Computed values

Q: What does r2SCAN+rVV10//rev-vdW-DF2 give for the dissociation step *Zn(C2H5)F → *ZnF + *C2H5 on the (111) facet of Pt (remark: the same calculation in rev-vdW-DF2 missed its lab check; the saddle is mainly another motion than the bond's breaking)?
A: The activation energy from the adsorbed reactant is 0.21 eV and the transition-state level on the energy profile, with the gas-phase reactant as zero is -1.38 eV.

Q: What does PBE0-D3(BJ)//ωB97X-D3(BJ) give for the gas-phase dissociative electron attachment e⁻ + BMe2(tBu) → BMe(tBu)⁻ + CH3 (remark: not checked against measurements)?
A: The 0 K thermochemical threshold energy is 4.34 eV.

Q: What does PBE0-D3(BJ)//ωB97X-D3(BJ) give for the gas-phase ligand exchange SiHCl3 + Ga(CH3)3 → SiCl3CH3 + GaH(CH3)2 (remark: not checked against measurements)?
A: The H(products) − H(reactants) at 298 K is -31.7 kJ mol⁻¹.

Q: What does r²SCAN give for cleavage along a (111) plane decorated with H interstitials in Ir (Fm-3m) (31.27 H per nm² or 2 per primitive cell of the plane, neutral cell, cut between atomic planes 2.22 Å apart, with H on the relaxed surface after cleaving)?
A: The WF (of the face with H) is 5.5 eV.

Q: What does DD-PBE0 on HSE06 geometries give for Ge on Zr's site next to Nb on Zr's site in monoclinic ZrO2 (P21/c) (charge 0, spin 1/2, about C1 symmetry, nucleus: Ge with 3 O at 1.84 to 1.86 Å, part of the defect and with the most spin) (remark: this charge is never the stable one; the isotropic part lacks core polarization)?
A: The isotropic hyperfine coupling A_iso of the ⁷³Ge nucleus is -1038 MHz and the ⁷³Ge axial hyperfine parameter b (defined by A∥ = a + 2b) is -15.3 MHz.

Q: What does HSE06 on r2SCAN geometries give for an O atom (bonded to 3 Ga; 3.23 Å from the defect) at an O vacancy (charge 0; the missing O was bonded to 3 Ga; nearest metals Ga at 1.5 Å, Ga at 1.5 Å, Ga at 2.0 Å, Ga at 3.2 Å and Zn at 3.3 Å) in a-Ga-Zn-O (cation ratio Ga:Zn = 5:1) (remark: such values missed their lab check; a learned potential made the glass)?
A: The ¹⁷O quadrupolar coupling constant C_Q is 5.11 MHz.

Task: estimate the DD-PBE0 on r2SCAN geometries result for interstitial Ag in amorphous La2Si2O7 (charge 0, mean over cells' lowest sites) (remark: not checked against measurements; a learned potential made the glass; the glass settled further in some cells).
Answer: dissolution energy with respect to a free Ag atom 0.28 eV

Task: estimate the HISS result for a H–Al defect pair (H(i)–Al(Si)) in quartz (SiO2) (P3221) (net spin 1 μB at charge +1 and 0 μB at charge 0) (remark: from an extrapolated curve; such values missed their lab check).
Answer: ΔE_rel at q = +1, initial geometry q = 0 1.30 eV and electron–phonon coupling strength (Huang–Rhys factor) in charge state +1, from the geometry of charge state 0 24

Task: estimate the r2SCAN on r2SCAN+rVV10 geometries result for a Cl atom (bonded to Ti, and to 2 Hf of the surface) of intact adsorbed TiCl4 on F-terminated amorphous HfO2 (6.7 F nm⁻²) (coverage 0.84 per nm²) (remark: one small patch, and a learned potential made the glass; the surface is metastable, as it has a lower form; a bond of the surface opens).
Answer: ground-state Bader charge of Cl -0.62 e, QTAIM charge of Cl in the presence of the core hole, including the hole's charge 0.03 e and adsorbate Bader electron gain in the core-hole state (overstates charge transfer) 0.22

Task: estimate the r2SCAN+rVV10 with spin–orbit coupling result for atomic chlorine adsorbed on suspended monolayer 2H-WS2 subjected to 4% equibiaxial tension (remark: such values missed their lab check).
Answer: (0/+1) donor level above the valence band -0.13 eV, (0/+1) donor level below the conduction band 1.11 eV, (+1/0) charge transition level relative to the vacuum level -5.80 eV, (−1/0) acceptor level above the valence band 0.79 eV, (−1/0) acceptor level below the conduction band 0.19 eV and (0/-1) charge transition level relative to the vacuum level -4.88 eV

Task: estimate the PBEsol ΔSCF on r2SCAN+rVV10 geometries result for a C atom (bonded to 2 C and 2 Co) of intact adsorbed dicobalt hexacarbonyl tert-butylacetylene on bare α-Al2O3(0001) (coverage 0.73 per nm²) (remark: not checked against measurements; a bond of the surface opens).
Answer: core-level C 1s binding-energy shift (relative to C bonded to 2 C and 2 Co in gaseous CCTBA) -0.23 eV

Q: What does r2SCAN-D4//ωB97X-D3(BJ) give for the gas-phase protolysis Ru(C2H5)Cp(CO)2 + PH3 → Ru(PH2)Cp(CO)2 + C2H6 (remark: the same calculation in ωB97M-V missed its lab check on activation energies; part of the path wasn't followed, so the barrier may be higher)?
A: The ΔH‡ (298 K, singlet path, vs. separated reactants) is 166.9 kJ mol⁻¹.